Simulation summary

r²SCAN run on Y2AuP2O(110) (C2/m), 11.5 Å thick layer finished: average nearest-neighbor distance = 2.266 Å, slab thickness between the outermost nuclei = 10.38 Å, minimum interatomic distance = 2.082 Å
r²SCAN run on ordered Mg0.2Cd0.8S0.4Te0.6(11-20) (R3m), 8.8 Å thick layer finished: average nearest-neighbor distance = 2.594 Å, slab thickness between the outermost nuclei = 7.644 Å, minimum interatomic distance = 2.370 Å
r²SCAN run on Sc6Sn2N(111) (Fm-3m), 15.4 Å thick layer finished: average nearest-neighbor distance = 2.413 Å, slab thickness between the outermost nuclei = 13.01 Å, minimum interatomic distance = 2.193 Å
r²SCAN run on Au4Al3(110) (I4/mmm), 12.2 Å thick layer finished: average nearest-neighbor distance = 2.611 Å, slab thickness between the outermost nuclei = 10.06 Å, minimum interatomic distance = 2.540 Å
rev-vdW-DF2 run on NbWTe4 (Cm), two-dimensional crystal, 2 ML finished: average nearest-neighbor distance = 2.745 Å, z_max − z_min of the atomic positions = 10.73 Å, mean interlayer distance = 6.896 Å
GGA-PBEsol run on SrCoGe2(11-20) (R-3m), 4.0 Å thick layer finished: average nearest-neighbor distance = 2.550 Å, slab thickness between the outermost nuclei = 2.201 Å, minimum interatomic distance = 2.310 Å
r²SCAN run on Mo5Al3(001) (I4/mcm), 4.4 Å thick layer finished: average nearest-neighbor distance = 2.531 Å, slab thickness between the outermost nuclei = 3.059 Å, minimum interatomic distance = 2.364 Å
HSE run on Ba2CoB2O6(100) (C2/m), 8.3 Å thick layer (remark: not the ground state) finished: average nearest-neighbor distance = 1.683 Å, slab thickness between the outermost nuclei = 8.017 Å, minimum interatomic distance = 1.345 Å
GGA-PBEsol run on SrMnSi(100) (P4/nmm), 7.9 Å thick layer finished: average nearest-neighbor distance = 2.574 Å, slab thickness between the outermost nuclei = 6.221 Å, minimum interatomic distance = 2.267 Å
GGA-PBEsol run on Mg4PdAu2, (0001)-cut slab, approximately 15 Å thick, indexed in the ordered unit cell, with Ag on the outermost Mg sites finished: average nearest-neighbor distance = 2.697 Å, z_max − z_min of the atomic positions = 12.53 Å, shortest interatomic distance between a substituted site and the remainder of the film = 2.721 Å
r²SCAN run on CaRuCuSi2 (I-4m2), (100) surface, 8.0 Å film finished: average nearest-neighbor distance = 2.459 Å, slab thickness between the outermost nuclei = 6.420 Å, minimum interatomic distance = 2.304 Å
HSE run on RbCoBiCl6(11-20) (P312), 6.7 Å thick layer finished: average nearest-neighbor distance = 2.462 Å, slab thickness between the outermost nuclei = 8.293 Å, minimum interatomic distance = 2.247 Å
r²SCAN run on PtNi2Sn4(10-11) (R-3m), 10.7 Å thick layer finished: average nearest-neighbor distance = 2.609 Å, slab thickness between the outermost nuclei = 9.295 Å, minimum interatomic distance = 2.550 Å
GGA-PBEsol run on VNi2Al (P4/mmm), (110) surface, 5.6 Å film finished: average nearest-neighbor distance = 2.415 Å, slab thickness between the outermost nuclei = 4.220 Å, minimum interatomic distance = 2.365 Å
r²SCAN run on V3PdCu(110) (I4mm), 6.4 Å thick layer finished: average nearest-neighbor distance = 2.489 Å, slab thickness between the outermost nuclei = 4.247 Å, minimum interatomic distance = 2.438 Å
r²SCAN run on CuPbAsO4 (P-1), (001) surface, 15.0 Å film finished: average nearest-neighbor distance = 1.819 Å, slab thickness between the outermost nuclei = 13.89 Å, minimum interatomic distance = 1.666 Å